{"formula": "amorphous In-Ga-Zn oxide (In:Ga:Zn = 2:1:2)", "case": "Zn atom (bonded to 4 O; 3.33 Å from the defect) at interstitial H (charge -1; as a hydroxyl; nearest metals In at 2.6 Å, In at 2.6 Å, Zn at 2.7 Å, Zn at 2.8 Å and Zn at 3.0 Å)", "xc": "LAK on r2SCAN geometries", "remark": "such values missed their lab check; a learned potential made the glass; it may ionize in a larger cell; metals trap two of the electrons, and in HSE06 such forms are almost never as stable as charge +1; includes a lasting rearrangement of the glass", "⁶⁷Zn quadrupolar coupling constant C_Q [MHz]": 27.7}
{"formula": "amorphous multicomponent oxide with In, Ga and Zn cations in a mole ratio of 1:2:1", "case": "Zn atom (bonded to 4 O; 3.59 Å from the defect) at an O vacancy (charge 0; the missing O was bonded to 3 Ga; nearest metals Ga at 1.6 Å, Ga at 1.6 Å, Ga at 2.4 Å, Ga at 3.2 Å and Zn at 3.4 Å)", "xc": "HSE06 on r2SCAN geometries", "remark": "such values missed their lab check; a learned potential made the glass", "⁶⁷Zn quadrupolar coupling constant C_Q [MHz]": 12.2}
{"formula": "amorphous Ga-Zn-O with Ga:Zn = 2:1", "case": "Zn atom (bonded to 4 O and 1 H; to 4 O without the defect; 1.92 Å from the defect) at interstitial H (charge -1; as H on metal; nearest metals Zn at 1.7 Å, Zn at 1.8 Å, Zn at 1.9 Å, Ga at 3.1 Å and Ga at 3.5 Å)", "xc": "LAK on r2SCAN geometries", "remark": "such values missed their lab check; a learned potential made the glass; usually not the lowest form at this charge; includes a lasting rearrangement of the glass", "⁶⁷Zn quadrupolar coupling constant C_Q [MHz]": -18.7}
{"formula": "am-InGaZnO4", "case": "Zn atom (bonded to 4 O; 3.22 Å from the defect) at interstitial H (charge -1; as H on metal; nearest metals Zn at 1.6 Å, Ga at 1.7 Å, Zn at 3.0 Å, Zn at 3.2 Å and Ga at 3.3 Å)", "xc": "r²SCAN", "remark": "such values missed their lab check; a learned potential made the glass; usually not the lowest form at this charge", "⁶⁷Zn quadrupolar coupling constant C_Q [MHz]": 24.1, "EFG tensor asymmetry": 0.35}
{"formula": "amorphous In-Zn-O with In:Zn = 1:2", "case": "Zn atom (bonded to 4 O; 3.13 Å from the defect) at interstitial H (charge -1; as H on metal; nearest metals Zn at 1.7 Å, Zn at 1.8 Å, In at 2.1 Å, Zn at 3.1 Å and Zn at 3.7 Å)", "xc": "HSE06 on r2SCAN geometries", "remark": "such values missed their lab check; a learned potential made the glass; usually not the lowest form at this charge", "⁶⁷Zn quadrupolar coupling constant C_Q [MHz]": 29.8}
{"formula": "amorphous multicomponent oxide with In, Ga and Zn cations in a mole ratio of 2:2:1", "case": "Zn atom (bonded to 4 O; 3.35 Å from the defect) at interstitial H (charge +1; as a hydroxyl; nearest metals Zn at 2.5 Å, Zn at 2.6 Å, Ga at 2.7 Å, In at 2.7 Å and In at 2.9 Å)", "xc": "r²SCAN", "remark": "such values missed their lab check; a learned potential made the glass", "⁶⁷Zn quadrupolar coupling constant C_Q [MHz]": -19.4, "EFG tensor asymmetry": 0.69}
{"formula": "amorphous In-Zn-O with In:Zn = 1:1", "case": "Zn atom (bonded to 4 O; 2.74 Å from the defect) at an O vacancy (charge 0; the missing O was bonded to 1 In and 3 Zn; nearest metals Zn at 1.5 Å, Zn at 1.7 Å, Zn at 1.7 Å, Zn at 2.7 Å and In at 3.0 Å)", "xc": "r²SCAN", "remark": "such values missed their lab check; a learned potential made the glass; it may ionize in a larger cell; includes a lasting rearrangement of the glass; the sign means little, as η is near 1", "⁶⁷Zn quadrupolar coupling constant C_Q [MHz]": 18.5, "EFG tensor asymmetry": 1}
{"formula": "amorphous multicomponent oxide with In, Ga and Zn cations in a mole ratio of 1:1:2", "case": "Zn atom (bonded to 4 O at 1.91 to 2.04 Å), melt-quench model no. 3, without defects", "xc": "r²SCAN", "remark": "such values missed their lab check; a learned potential made the glass", "⁶⁷Zn quadrupolar coupling constant C_Q [MHz]": 18.9, "EFG tensor asymmetry": 0.75}
{"formula": "amorphous In-Zn oxide (In:Zn = 1:3)", "case": "Zn atom (bonded to 4 O; 3.58 Å from the defect) at interstitial H (charge -1; as a hydroxyl; nearest metals Zn at 2.4 Å, In at 2.5 Å, Zn at 2.6 Å, In at 2.6 Å and Zn at 2.8 Å)", "xc": "HSE06 on r2SCAN geometries", "remark": "such values missed their lab check; a learned potential made the glass; metals trap two of the electrons, and in HSE06 such forms are almost never as stable as charge +1; includes a lasting rearrangement of the glass", "⁶⁷Zn quadrupolar coupling constant C_Q [MHz]": 45.0}
{"formula": "amorphous multicomponent oxide with In, Ga and Zn cations in a mole ratio of 4:2:3", "case": "Zn atom (bonded to 4 O; to 5 O without the defect; 2.31 Å from the defect) at an O vacancy holding one H (charge -1; as H on metal; the missing O was bonded to 3 In and 1 Zn; nearest metals In at 2.2 Å, In at 2.2 Å, Zn at 2.3 Å, In at 2.3 Å and Ga at 3.2 Å)", "xc": "LAK on r2SCAN geometries", "remark": "such values missed their lab check; a learned potential made the glass; it may ionize in a larger cell; metals trap two of the electrons, and in HSE06 such forms are almost never as stable as charge +1", "⁶⁷Zn quadrupolar coupling constant C_Q [MHz]": -22.3}
{"formula": "amorphous multicomponent oxide with In, Ga and Zn cations in a mole ratio of 1:1:4", "case": "Zn atom (bonded to 4 O; 2.36 Å from the defect) at an O vacancy holding two H (charge +2; as one H on metal and a hydroxyl; the missing O was bonded to 2 Ga and 1 Zn; nearest metals Ga at 1.8 Å, Zn at 1.9 Å, Ga at 2.0 Å, Ga at 3.2 Å and Ga at 3.4 Å)", "xc": "LAK on r2SCAN geometries", "remark": "such values missed their lab check; a learned potential made the glass", "⁶⁷Zn quadrupolar coupling constant C_Q [MHz]": -15.3}
{"formula": "amorphous multicomponent oxide with In, Ga and Zn cations in a mole ratio of 1:3:2", "case": "Zn atom (bonded to 4 O at 1.93 to 2.09 Å), melt-quench model no. 1, without defects", "xc": "LAK on r2SCAN geometries", "remark": "such values missed their lab check; a learned potential made the glass; the sign means little, as η is near 1", "⁶⁷Zn quadrupolar coupling constant C_Q [MHz]": 19.6}
{"formula": "amorphous multicomponent oxide with In, Ga and Zn cations in a mole ratio of 3:1:2", "case": "Zn atom (bonded to 4 O; 3.44 Å from the defect) at an O vacancy (charge +2; the missing O was bonded to 2 In and 1 Ga; nearest metals In at 2.3 Å, In at 2.4 Å, Ga at 2.6 Å, Zn at 3.4 Å and Ga at 3.5 Å)", "xc": "r²SCAN", "remark": "such values missed their lab check; a learned potential made the glass", "⁶⁷Zn quadrupolar coupling constant C_Q [MHz]": 23.6, "EFG tensor asymmetry": 0.55}
{"formula": "amorphous multicomponent oxide with In, Ga and Zn cations in a mole ratio of 5:1:3", "case": "Zn atom (bonded to 5 O; to 4 O without the defect; 3.66 Å from the defect) at an O vacancy holding one H (charge +1; as H on metal; the missing O was bonded to 3 In and 1 Zn; nearest metals Zn at 1.6 Å, In at 2.1 Å, In at 2.6 Å, Zn at 3.0 Å and In at 3.0 Å)", "xc": "r²SCAN", "remark": "such values missed their lab check; a learned potential made the glass", "⁶⁷Zn quadrupolar coupling constant C_Q [MHz]": 34.9, "EFG tensor asymmetry": 0.47}
{"formula": "amorphous Ga-Zn-O with Ga:Zn = 1:2", "case": "Zn atom (bonded to 4 O; 3.34 Å from the defect) at interstitial H (charge -1; as a hydroxyl; nearest metals Ga at 2.3 Å, Zn at 2.4 Å, Ga at 2.7 Å, Ga at 2.8 Å and Zn at 2.9 Å)", "xc": "LAK on r2SCAN geometries", "remark": "such values missed their lab check; a learned potential made the glass; metals trap two of the electrons, and in HSE06 such forms are almost never as stable as charge +1", "⁶⁷Zn quadrupolar coupling constant C_Q [MHz]": -35.2}
{"formula": "amorphous multicomponent oxide with In, Ga and Zn cations in a mole ratio of 1:3:6", "case": "Zn atom (bonded to 4 O; 3.52 Å from the defect) at interstitial H (charge +1; as a hydroxyl; nearest metals Zn at 2.5 Å, Zn at 2.7 Å, In at 2.7 Å, Zn at 2.7 Å and Ga at 2.8 Å)", "xc": "HSE06 on r2SCAN geometries", "remark": "such values missed their lab check; a learned potential made the glass; includes a lasting rearrangement of the glass", "⁶⁷Zn quadrupolar coupling constant C_Q [MHz]": -31.1}
{"formula": "amorphous multicomponent oxide with In, Ga and Zn cations in a mole ratio of 5:1:6", "case": "Zn atom (bonded to 4 O; to 5 O without the defect; 3.77 Å from the defect) at an O vacancy (charge 0; the missing O was bonded to 1 In, 1 Ga and 1 Zn; nearest metals Zn at 1.5 Å, Ga at 1.7 Å, In at 2.7 Å, Zn at 3.2 Å and Zn at 3.4 Å)", "xc": "HSE06 on r2SCAN geometries", "remark": "such values missed their lab check; a learned potential made the glass; it may ionize in a larger cell", "⁶⁷Zn quadrupolar coupling constant C_Q [MHz]": 16.1}
{"formula": "amorphous In-Zn oxide (In:Zn = 1:5)", "case": "Zn atom (bonded to 4 O at 1.92 to 2.08 Å), defect-free, quenched sample 2", "xc": "LAK on r2SCAN geometries", "remark": "such values missed their lab check; a learned potential made the glass", "⁶⁷Zn quadrupolar coupling constant C_Q [MHz]": 22.5}
{"formula": "amorphous Ga-Zn-O with Ga:Zn = 1:5", "case": "Zn atom (bonded to 4 O at 1.89 to 2.10 Å) (the lower in coupling of 2 such), melt-quench model no. 2, without defects", "xc": "HSE06 on r2SCAN geometries", "remark": "such values missed their lab check; a learned potential made the glass", "⁶⁷Zn quadrupolar coupling constant C_Q [MHz]": -21.0}
{"formula": "amorphous Ga-Zn oxide (Ga:Zn = 1:1)", "case": "Zn atom (bonded to 4 O; 3.47 Å from the defect) at interstitial H (charge -1; as a hydroxyl; nearest metals Ga at 2.3 Å, Zn at 2.5 Å, Zn at 2.8 Å, Zn at 2.9 Å and Zn at 3.0 Å)", "xc": "r²SCAN", "remark": "such values missed their lab check; a learned potential made the glass; metals trap two of the electrons, and in HSE06 such forms are almost never as stable as charge +1; includes a lasting rearrangement of the glass", "⁶⁷Zn quadrupolar coupling constant C_Q [MHz]": -31.8, "EFG tensor asymmetry": 0.66}
{"formula": "amorphous multicomponent oxide with In, Ga and Zn cations in a mole ratio of 2:1:3", "case": "Zn atom (neighbours O at 1.91, 1.95 and 2.09 Å; H at 1.67 Å; nearest metal Zn at 2.91 Å; 1.67 Å from the defect) at interstitial H (charge -1; as H on metal; nearest metals Zn at 1.7 Å, In at 2.0 Å, Zn at 3.0 Å, In at 3.0 Å and Zn at 3.5 Å)", "xc": "LAK on r2SCAN geometries", "remark": "such values missed their lab check; a learned potential made the glass; usually not the lowest form at this charge", "⁶⁷Zn quadrupolar coupling constant C_Q [MHz]": -19.7, "EFG tensor asymmetry": 0.45}
{"formula": "amorphous In-Ga-Zn oxide (In:Ga:Zn = 2:1:1)", "case": "Zn atom (bonded to 4 O; 3.40 Å from the defect) at interstitial H (charge -1; as a hydroxyl; nearest metals In at 2.6 Å, In at 2.6 Å, Ga at 2.6 Å, In at 3.0 Å and In at 3.1 Å)", "xc": "HSE06 on r2SCAN geometries", "remark": "such values missed their lab check; a learned potential made the glass; it may ionize in a larger cell; metals trap two of the electrons, and in HSE06 such forms are almost never as stable as charge +1; includes a lasting rearrangement of the glass", "⁶⁷Zn quadrupolar coupling constant C_Q [MHz]": 18.5}